{"formula": "reaction Al(N(CH3)2)3* → Al(N(CH3)2)2* + N(CH3)2* on Al-terminated Al3Ta(110)", "xc": "r2SCAN+rVV10//rev-vdW-DF2", "remark": "the same calculation in rev-vdW-DF2 missed its lab check", "activation barrier from the adsorbed reactant [eV]": 0.80, "energy of the transition state relative to the gas-phase reactant [eV]": -2.37}
{"formula": "ordered Hf0.5Zr0.5O2", "sg": "Pc", "case": "point defect Cu(Hf), polar orthorhombic phase, Hf and Zr in alternate (001) planes, charge +1, spin 2, about C1 symmetry, nucleus: Zr with 7 O at 2.04 to 2.30 Å, 3.62 Å from the atom with the most spin", "xc": "r2SCAN on HSE06 geometries", "remark": "not checked against measurements; this charge is never the stable one; a lower, rearranged state exists", "quadrupole coupling eQVzz/h of ⁹¹Zr [MHz]": 20.2}
{"formula": "gaseous SbHMe2", "case": "name: hydridodimethylantimony", "xc": "ωB97M-V without VV10//ωB97X-D3(BJ)", "dipole moment [D]": 0.72}
{"formula": "β-ZrF4(100) with one added ZrF4 unit", "case": "reaction Zr(C2H5)* + F* + C2H6(g) → Zr(C2H5)2* + HF(g) at the added Zr atom (originally bonded to 6 F), 1.54 nm² cell", "xc": "HSE06-D3(BJ)//r2SCAN+rVV10", "remark": "not checked against measurements", "reaction energy of the ligand's uptake [eV]": 2.20}
{"formula": "isolated neutral C–Rh atom pair", "case": "lowest-energy state found, with respect to the isolated atoms", "xc": "scalar-relativistic PBE0", "remark": "not checked against measurements", "interaction energy (0.45 Å apart) [eV]": 750.6, "interaction energy (0.5 Å apart) [eV]": 557.3, "interaction energy (0.6 Å apart) [eV]": 316.8, "interaction energy (0.7 Å apart) [eV]": 175.7, "interaction energy (0.8 Å apart) [eV]": 94.58, "interaction energy (0.9 Å apart) [eV]": 49.60}
{"formula": "Al2Lu", "sg": "Fd-3m", "case": "point defect Al(i), lowest-energy non-dumbbell interstitial found, in an open site", "xc": "r2SCAN meta-GGA", "relaxation volume (96-site supercell) [Å³]": 26.1}
{"formula": "alpha-quartz SiO2", "case": "nearest-neighbor Zr(Si)–H(i) pair, charge 0, spin 1/2, about C1 symmetry, nucleus: O with 2 Si at 1.61 Å, 3.72 Å from the atom with the most spin", "xc": "HSE06 hybrid DFT", "remark": "this charge is never the stable one", "principal ¹⁷O hyperfine value (smallest in size) [MHz]": -20.2, "principal ¹⁷O hyperfine value (middle in size) [MHz]": -20.4, "principal ¹⁷O hyperfine value (largest in size) [MHz]": -31.6, "core-polarization part of the isotropic ¹⁷O hyperfine coupling [MHz]": 2.50}
{"formula": "Al2O3/In0.5Ga0.5As(001) with the substrate ending in a cation plane", "case": "Al atom (bonded to 5 O at 1.79 to 1.96 Å; 1.8 Å into the amorphous Al2O3 from the interface) in a stack", "xc": "r2SCAN ΔSCF on HSE06 geometries", "remark": "atoms' shifts narrowly missed their lab check; one small model of the interface; the alloy is an ordered stand-in; the frozen core made Al's shifts 12% off in test molecules", "core-level Al 2p binding-energy shift (relative to the mean line inside the amorphous Al2O3) [eV]": -0.78}